First-principles data

## ZrSnN₂ in R3m
r2SCAN meta-GGA results
volume: 16.5 Å³ per atom